Compound  Symmetry  System  Method  Computed smallest direct gap [eV]
SnSe2  -  free-standing 2D crystal  GGA-PBEsol  1.113
monoclinic Bi2TiWO8  C2  +2.4% uniaxial strain along [010], other dimensions held  GGA-PBE  2.269